Computed values

1. MoO2Cl2 adsorbed on fluorinated monoclinic HfO2(001) with 7.6 bridging F per nm², coverage 0.95 per nm², intact: RPBE-D3//r²SCAN+rVV10 (remark: not checked against measurements; partly dissociated, with a bond stretched by over 18%; one of several forms of this termination; the surface is metastable, as it has a lower form) adsorption energy (negative if bound) -1.51 eV
2. amorphous Ga2O3, O atom (bonded to 4 Ga; 3.89 Å from the defect) at an O vacancy (charge 0; the missing O was bonded to 3 Ga; nearest metals Ga at 1.5 Å, Ga at 1.7 Å, Ga at 2.2 Å, Ga at 3.3 Å and Ga at 3.5 Å): LAK on r²SCAN geometries (remark: such values missed their lab check; a learned potential made the glass) quadrupole coupling C_Q of ¹⁷O 2.40 MHz
3. electron-impact fragmentation of Ir(O)H gas into the cation IrO⁺ and the atomic anion H⁻: ωB97M-V//ωB97X-D3(BJ) (remark: not checked against measurements) thermochemical threshold energy at 0 K 11.57 eV
4. Ir(111) surface carrying 5.2 adsorbed sulfur atoms per nm², with no termination before adsorption, reaction H2S(g) → S(surface) + H2(g), 0.76 nm² cell: RPBE//r²SCAN+rVV10 (remark: r2SCAN+rVV10 missed its lab check) mean reaction energy (from zero up to this coverage) -1.68 eV
5. amorphous In-Zn mixed oxide with a molar In-to-Zn ratio of 2:1, Zn atom (bonded to 4 O; 2.98 Å from the defect) at an O vacancy holding two H (charge +2; as one H on metal and a hydroxyl; the missing O was bonded to 4 In; nearest metals In at 2.1 Å, In at 2.2 Å, In at 2.7 Å, In at 3.1 Å and In at 3.5 Å): LAK on r²SCAN geometries (remark: such values missed their lab check; a learned potential made the glass) quadrupole coupling C_Q of ⁶⁷Zn 21.8 MHz
6. dissociation of cyclo[CH2CH2CH2CH2CH2]* into cyclo[CH2CH2CH2CH2CH]* and H* on the Si-terminated IrSi(011) surface (axes b < a < c): harmonic transition-state theory on rev-vdW-DF2 (remark: this method missed its lab check on barriers) log10 of the forward rate constant in s⁻¹ (200 °C) 3.2, log10 of the forward rate constant in s⁻¹ (300 °C) 4.7, log10 of the forward rate constant in s⁻¹ (400 °C) 5.8, log10 of the backward rate constant in s⁻¹ (300 °C, per site at unit coverages) 1.0, log10 of the reaction probability per collision from the gas (300 °C) -7.1
7. H at an interstitial site in low-density amorphous InGaZnO4, ρ = 5.53 g cm⁻³, 168-atom sample no. 1, Fermi level at the conduction band minimum, against ½H2: DD-PBE0 (remark: a learned potential made the glass; not checked against measurements) formation energy at the most stable site (charge +1) -0.40 eV, formation energy at the most stable site (charge -1, counting only the hydride at -1) 0.26 eV
8. Mg3In in R-3m, #166, r2SCAN structure: r²SCAN ballistic conductance per area (across the (0001) plane) 0.584 ×10¹⁵ S/m², ballistic conductance per area (across the (10-10) plane) 0.573 ×10¹⁵ S/m², ballistic conductance per area (across the (11-20) plane) 0.577 ×10¹⁵ S/m², ballistic conductance per area (across the (10-11) plane) 0.577 ×10¹⁵ S/m²
9. zinc-blende SiGe, hydrogen–antimony defect pair (H_i–Sb_Si), an ordered alloy, net spin 0 μB at charge +2 and 1 μB at charge +1, in a metastable form at charge +1: HSE06 (remark: one charge is never the lowest (negative U); the pair isn't bound at some charges) mass-weighted displacement ΔQ between the charge states (+2/+1) 1.19 amu^½ Å, largest displacement of an atom between the charge states (+2/+1) 0.12 Å
10. substitutional In on the Al site at the 180° domain wall lying in the (21-30) plane of wurtzite AlN, an IDB* with a kink every 2½ cells, whose step moves those kinks, charge 0, one defect per 82 Å² of wall: HSE06 on r²SCAN+rVV10 geometries (remark: not checked against measurements) binding energy to the wall (positive if they attract) 0.020 eV, size of its energy difference between the two domains 0.000 eV
11. Ta4N5 in I4/m, #87, Ag impurity, rich limits set by the pure elements or spontaneous vacancies, ignoring other compounds: PBEsol on r²SCAN geometries (remark: not checked against measurements; this route is in doubt) equilibrium activation energy of diffusion as an interstitial, from its most stable site (Ta-rich) 6.19 eV, equilibrium activation energy of diffusion as an interstitial, from its most stable site (N-rich) 6.07 eV
12. the gas-phase dissociative ionization e⁻ + ZnEt(SMe) → Zn(SMe)⁺ + C2H5 + 2 e⁻: CCSD(T)//ωB97X-D3(BJ) (remark: not checked against measurements) thermochemical threshold energy at 0 K 10.73 eV
13. NiAl in Pm-3m, #221, isolated 1.82 nm thick (110) slab, 9 atomic layers, with 8.6 O atoms/nm² adsorbed in an ordered layer on the top face, 300 K, current along [001]: RPBE on rescaled r²SCAN geometries (remark: not checked against measurements) ballistic conductance per width (Fermi level shifted by -0.2 eV) 18.4 G₀/nm, ballistic conductance per width (Fermi level shifted by -0.1 eV) 19.6 G₀/nm, ballistic conductance per width (Fermi level shifted by +0.1 eV) 18.6 G₀/nm, ballistic conductance per width (Fermi level shifted by +0.2 eV) 18.1 G₀/nm
14. SiO2(101) surface in the α-cristobalite phase with a silanol number of 4.9 OH/nm² (single silanols), etch step (*O)3SiCl + H2O(g) → (*O)3Si(OH) + HCl(g) (H2O replacing Cl), 1.63 nm² cell: rev-vdW-DF2//r²SCAN+rVV10 (remark: not checked against measurements) adsorption energy before reaction (negative if bound) -0.70 eV, reaction energy (from the separated reactants to the separated products) -0.18 eV, reaction energy (from the separated reactants to the adsorbed products, before desorption) -0.59 eV, desorption energy of the gaseous product 0.41 eV
15. one V atom on free-standing monolayer 1H-MoS2 with a vacancy of one Mo and three of its S neighbours (cut from the upper face): HSE06+rVV10 on r²SCAN+rVV10 geometries (remark: the same calculation in r2SCAN+rVV10 missed its lab check; the top is a crossing of two electronic states) energy relative to the free atom (at the transition state for passing through) -5.63 eV, energy relative to an adatom on the pristine sheet (at the transition state for passing through) -3.63 eV
16. gaseous NiCp2⁻, doublet, rearranged, anion of: bis(cyclopentadienyl)nickel: ωB97X-D3(BJ) Hirshfeld charge on the Ni atom 0.13 e, Hirshfeld spin population on the Ni atom 0.89
17. conversion of MoNI* and H* to MoN* and HI* on the mixed Mo–N termination of β-Mo2N(001): r²SCAN+rVV10//rev-vdW-DF2 (remark: the same calculation in rev-vdW-DF2 missed its lab check; only an estimate, as no saddle converged) activation barrier from the separately adsorbed reactants 2.71 eV
18. fluorine interstitial in the subsurface region of C54-TiSi2(111) (Si-terminated), axes a < b < c, 1.5 F atoms/nm², most stable site 2.15 to 4.3 Å deep: rev-vdW-DF2 (remark: the clean surface is partly reconstructed; a host atom moved far off its site) largest displacement of a host atom 1.32 Å, strain energy of the host lattice 1.89 eV
19. MoP in P-6m2, free-standing 3.02 nm thick (0001) film, 19 atomic layers, both faces Mo-terminated, 300 K, current along [11-20]: r²SCAN (remark: not checked against measurements) ballistic conductance per width (Fermi level shifted by -0.2 eV) 21.9 G₀/nm, ballistic conductance per width (Fermi level shifted by -0.1 eV) 23.0 G₀/nm, ballistic conductance per width (Fermi level shifted by +0.1 eV) 20.1 G₀/nm, ballistic conductance per width (Fermi level shifted by +0.2 eV) 19.8 G₀/nm
20. F/Si(100)-(2×1) (two F per dimer, one on each atom), recoil ejection of F from the surface, kick 50° from the outward normal at a random open azimuth to the F atom, which has 1 F-Si bond to the surface and is outermost, 1.18 nm² cell at 0 K: r²SCAN molecular dynamics (remark: this method missed its lab check on differences between elements' cohesive energies) threshold recoil energy 8.75 eV, ratio of the threshold recoil energy to the frozen-atom removal energy 1.53
21. Ta-doped β-Ga2O3 (C2/m, 4.17% of Ga sites substituted, 1.6×10²¹ cm⁻³), periodic array of neutral dopants, site beside 6 O, at the undoped r2SCAN lattice, no spin-orbit coupling: HSE06 on r²SCAN geometries (remark: not checked against measurements) magnetic moment per dopant 1 μB, magnetic moment on Ta 0.74 μB, magnetic moment on Ta's neighbors -0.01 μB
22. the gas-phase dissociative electron attachment e⁻ + SeMe(SH) → Se(SH) + CH3⁻: PBE0-D3(BJ)//ωB97X-D3(BJ) (remark: not checked against measurements) thermochemical threshold energy at 0 K 2.41 eV
23. clean Co(0001) surface, C atom (in C6H6N; bonded to H and 2 C, and to Co of the surface; one of 2 alike) of the adsorbed product of the step aniline → NHPh* + H* (aniline dissociates at a bond to H), coverage 1.19 per nm²: r²SCAN ΔSCF on r²SCAN+rVV10 geometries (remark: its lab check passed, but had no case like this; the product may have lower forms) core-level C 1s binding energy (from the Fermi level, calibrated to one measured line) 284.30 eV
24. gaseous Al(NMe2), name: (dimethylamido)aluminium: ωB97X-D3(BJ) Hirshfeld charge on the Al atom 0.21 e, Hirshfeld charge on the dimethylamido ligand -0.21 e
25. wurtzite GaN in P63mc, Ti on Ga's site, charge 0, spin 1/2, about Cs symmetry, nucleus: N with 3 Ga at 1.93 to 1.96 Å and 1 Ti at 1.99 Å, 1.99 Å from the atom with the most spin: HSE06 principal ¹⁴N hyperfine value (smallest in size) -3.07 MHz, principal ¹⁴N hyperfine value (middle in size) -3.73 MHz, principal ¹⁴N hyperfine value (largest in size) -4.30 MHz, core-polarization part of the isotropic ¹⁴N hyperfine coupling 0.64 MHz
26. diamond-cubic Ge in Fd-3m, vacancy of Ge, at the measured lattice, charge -3, spin 1/2, about C1 symmetry, nucleus: Ge with 3 Ge at 2.49 to 2.54 Å, 3.19 Å from the atom with the most spin: PBEsol on HSE06 geometries (remark: probably depends on the cell's size; sensitive to the k-mesh) net spin on the atom (in its Voronoi cell) 0.084 electrons
27. GaAs(110), with one OH on each top Ga and one H on each top As: PBEsol ΔSCF on r²SCAN+rVV10 geometries (remark: its lab check passed, but had no case like this; the surface is metastable, as it has a lower form; its calibration, in a metal, may not carry over) core-level Ga 2p3/2 binding energy (interior line, about 5 Å deep, from the vacuum level, calibrated to one measured line) 1121.65 eV, core-level As 3d5/2 binding energy (interior line, about 5 Å deep, from the vacuum level, calibrated to one measured line) 45.85 eV
28. tetragonal (P42/nmc) Hf0.5Zr0.5O2:Ga with Ga at a cation-site fraction of 6.25% and compensating V_O at an O-site fraction of 1.56%, clamped to the polar phase's (111) plane at -3% biaxial strain, in its own lowest orientation, one quasi-random Hf15Zr15Ga2O63 cell: r²SCAN (remark: not checked against measurements; the tetragonal cell is distorted, and is tetragonal only on average) mean optical permittivity 4.71
29. bilayer van der Waals heterostructure of HfSe2 on GaSe in the antiparallel AbbA BaC configuration, sites lettered from the bottom, anions in capitals, strained to a common lattice: rev-vdW-DF2 (remark: not checked against measurements) valence band maximum relative to the vacuum above -5.732 eV, conduction band minimum relative to the vacuum above -5.162 eV
30. 4H-SiC(0001) surface with one OH group bonded to each topmost Si, reaction O-H* + Hf(NMe2)4 → O-Hf(NMe2)3* + HNMe2 (with further changes of bonds; Hf(NMe2)4 = tetrakis(dimethylamido)hafnium), 0.98 nm² cell: HSE06-D3(BJ)//r²SCAN+rVV10 (remark: not checked against measurements; includes a surface proton's move; on the hexagonally stacked one of this polytype's two terraces) reaction energy (from the separated reactants to the separated products, with the surface annealed) -3.15 eV
31. one V atom on free-standing pristine monolayer 1H-MoTe2, where it lands: r²SCAN+rVV10 Bader charge of V 0.77 e, Hirshfeld moment of V 3.37 μB, net spin moment 5 μB, shortest V-Te distance 2.60 Å, shortest V-Mo distance 3.12 Å
32. Br⁻ production by DEA to gas-phase SiCl2BrI with SiCl2I as the neutral fragment: B2GP-PLYP-D3(BJ)//ωB97X-D3(BJ) (remark: not checked against measurements) thermochemical threshold energy at 0 K 0.51 eV